{"compound": "BaNi₂In₃", "space_group": "Cmcm", "method": "DFT (r2SCAN)", "formation energy per atom [eV atom⁻¹]": -0.33}
{"compound": "Y₂ScAuO", "space_group": "P4/mmm", "method": "DFT (r2SCAN)", "λ_dip (reflectance) [nm]": 630, "R at the reflectance dip [%]": 48}
{"compound": "Ni₇InSb₂", "space_group": "I4/mmm", "method": "DFT (r2SCAN)", "zz component of the In electric-field-gradient tensor in its principal axis system [×10²¹ V/m²]": -2.89, "electric field gradient asymmetry η at the indium nucleus": 0.00, "In NQCC (absolute value) [MHz]": 54.0, "position of the highest-frequency peak in the indium NQR spectrum [MHz]": 9.00, "zz component of the Sb electric-field-gradient tensor in its principal axis system [×10²¹ V/m²]": -7.78, "electric field gradient asymmetry η at the antimony nucleus": 0.00}
{"compound": "BaHgP₂O₇", "space_group": "P-1", "method": "DFT (r2SCAN)", "barium 5p occupation number per atom": 6.0, "mean energy of the filled barium 5p states measured from the valence band edge [eV]": -10.31, "mercury 5d occupation number per atom": 9.9, "mean energy of the filled mercury 5d states measured from the valence band edge [eV]": -4.62, "phosphorus 3p occupation number per atom": 1.1, "mean energy of the filled phosphorus 3p states measured from the valence band edge [eV]": -5.33}
{"compound": "Sr₃GaP₃", "space_group": "Pnma", "method": "r2SCAN+rVV10 shifted to the HSE06 gap", "refractive index n (λ → ∞)": 2.86, "electronic dielectric constant": 8.16, "RI at 589 nm": 3.17, "optical anisotropy Δn in the long-wavelength limit": 0.108, "birefringence Δn at 589 nm": 0.144, "lowest photon energy with direct absorption coefficient α_dir ≥ 1 μm⁻¹ [eV]": 1.52}
{"compound": "CaIrGaSn", "space_group": "Amm2", "method": "DFT (r2SCAN)", "average volume of calcium atoms by Bader partitioning [Å3]": 13.8, "average volume of iridium atoms by Bader partitioning [Å3]": 26.3, "average volume of gallium atoms by Bader partitioning [Å3]": 18.4, "average volume of tin atoms by Bader partitioning [Å3]": 24.6}
{"compound": "TlPuSbO₆", "space_group": "Cm", "method": "DFT (r2SCAN)", "hole eff. mass (b direction) [m0]": 6.9, "m_h at 20° to the (001) plane normal [m0]": 13}
{"compound": "SrZnNpO₅", "space_group": "C2/c", "system": "237Np Mössbauer effect", "method": "DFT (r2SCAN)", "isomeric shift of Np referred to NpAl₂ [mm/s]": -62}
{"compound": "Hf₃Pd₂PtAl₃", "space_group": "P-6", "method": "DFT (r2SCAN)", "formation energy per atom [eV atom⁻¹]": -0.89}
{"compound": "Ni₄RhPt₅", "space_group": "P4/mmm", "method": "DFT (r2SCAN)", "imaginary dielectric function ε_2 (interband only) at 0.5 eV": 87, "imaginary dielectric function ε_2 (interband only) at 0.75 eV": 56, "imaginary dielectric function ε_2 (interband only) at 1 eV": 44, "imaginary dielectric function ε_2 (interband only) at 1.25 eV": 37, "imaginary dielectric function ε_2 (interband only) at 1.5 eV": 34, "imaginary dielectric function ε_2 (interband only) at 2 eV": 22}
{"compound": "LaAuIn", "space_group": "P-62m", "method": "DFT (r2SCAN)", "maximum ρλ over the transport axes [×10⁻¹⁶ Ω m²]": 44.2}
{"compound": "C₁₆H₁₆ClNO₃", "space_group": "P2₁", "method": "r2SCAN+rVV10", "nitrogen 2p occupation number per atom": 3.5, "mean energy of the filled nitrogen 2p states measured from the valence band edge [eV]": -3.62, "chlorine 3p occupation number per atom": 5.1, "mean energy of the filled chlorine 3p states measured from the valence band edge [eV]": -3.43}